optB88-vdW//rev-vdW-DF2 gives the reaction CCO* → CO* + C* on Co(0001) (remark: not checked against measurements) a reaction energy for separately adsorbed reactants and products of -0.12 eV.